- diffusion of the pair of substitutional As and a vacancy on Si sites in bulk C11b MoSi2: r2SCAN meta-GGA (remark: not checked against measurements) migration energy 0.91 eV
- Si-site Cl at the commensurate MoSi2(110)/TaN(0001) heterointerface, with tetragonal MoSi2 and N-terminated TaN of WC type, one solute per 0.71 nm² of interface, lattice-matched at 4:9 surface cells with a 0.1° twist, mismatch strain of 2.8% and 2.5% taken up by TaN: r2SCAN meta-GGA (remark: not checked against measurements; an idealized interface, with no sites tried inside the TaN; the fracture surfaces are metastable; the host has moments that may be an artifact) impurity segregation energy to the cleaved TaN face from substitutional solution in bulk MoSi2 (negative favours segregation) -5.76 eV